First-principles data

DFT (r2SCAN) run on orthorhombic Mg-Zn-Ga compound Mg2Zn3Ga4(110) surface in Fmmm, no. 69, 8.8 Å thick film (remark: doubtful: the cells may differ in a second way, such as a distortion that only some of them made, so their differences needn't come from the stated change) finished: work function = 4.00 eV
rev-vdW-DF2 run on tetragonal Hf-Ag compound HfAg(001) surface in P4/nmm, no. 129, 13.1 Å thick film finished: work function = 4.25 eV